| Formula | System | Functional | Remark | Gas-phase electronic part of the Gibbs energy barrier at 25 °C [kJ/mol] | Continuum solvation part of the Gibbs energy barrier at 25 °C [kJ/mol] | Zero-point part of the Gibbs energy barrier at 25 °C [kJ/mol] | Thermal enthalpy part of the Gibbs energy barrier at 25 °C [kJ/mol] | Entropic (-TΔS) part of the Gibbs energy barrier at 25 °C [kJ/mol] |
|---|---|---|---|---|---|---|---|---|
| the aqueous cleavage of the Si-C bond of SiF3-CH2Cl (a cluster model of a low-k film, as made or after a plasma) by F⁻ | 3 further explicit waters, etchant at 1 mol/L, associative path | ωB97M-V/SMD//B3LYP-D4 | this method missed its lab check | 128.4 | -14.8 | -7.2 | -5.4 | 13.3 |
| OH⁻-mediated Si–N bond scission in the SiBN model cluster SiF3-NHBH2 in water | 3 added explicit waters, c(etchant) = 1 mol/L, along the associative path | ωB97M-V/SMD//B3LYP-D4 | this method missed its lab check; ωB97M-V's Si-N barriers are far below those from measured etch rates | 98.1 | 8.6 | -11.9 | -3.4 | 7.5 |
| Si-H oxidation in Si(GeH3)(SiH3)2-H (SiGe model cluster) by CH3COOOH(aq) | microsolvated by 3 additional waters, 1 mol/L etchant, concerted oxidation | ωB97M-V/SMD//B3LYP-D4 | this method missed its lab check | 105.2 | -15.3 | -1.9 | 0.2 | 55.6 |
| cleavage of the Si-O bond of Si(OH)2-O by HF with HCl in aqueous solution, ring Si(OH)2O(SiH2O)2 (cluster model of strained SiO2) | reactants plus 3 explicit H2O, preformed etchant complex conc. 1 M, associative mechanism | ωB97M-V/SMD//B3LYP-D4 | this method missed its lab check | -29.2 | 27.7 | 7.0 | 1.0 | 52.4 |
| Ge(OH)3-OSiH3 + H2O (aqueous Ge–O cleavage, SiGe oxide cluster model) | no additional explicit H2O molecules, 1 mol/L etchant, direct route without an adduct | ωB97M-V/SMD//B3LYP-D4 | this method missed its lab check | 52.9 | 21.7 | 1.5 | -4.7 | 35.0 |
| acid hydrolysis of the Si–O bond in the SiO2 cluster model Si(OSiH3)2F-OSiH3 by aqueous H3O⁺ | 3 added explicit waters, c(etchant) = 1 mol/L, along the associative path | ωB97M-V/SMD//B3LYP-D4 | this method missed its lab check; probably too high, as the hydronium must stay beside the bond | 44.8 | -21.6 | 2.4 | -7.0 | 72.8 |
| the aqueous cleavage of the Ge-Ge bond of GeH(OH)2-GeH3 (a cluster model of germanium) by HF with H3O⁺ | 3 further explicit waters, etchant at 1 mol/L, its parts already together, associative path | ωB97M-V/SMD//B3LYP-D4 | this method missed its lab check; ωB97M-V's barriers for Ge and SiGe are far above those from measured etch rates | 311.8 | -153.6 | -1.8 | -4.7 | 6.9 |
| reaction of OH⁻ with Si(OH)3-CH2F in water that breaks the Si-C bond (cluster model of an as-made or post-plasma low-k film) | 3 added explicit waters, c(etchant) = 1 mol/L, along the associative path | ωB97M-V/SMD//B3LYP-D4 | this method missed its lab check | 56.3 | 38.9 | -0.8 | -2.7 | 7.8 |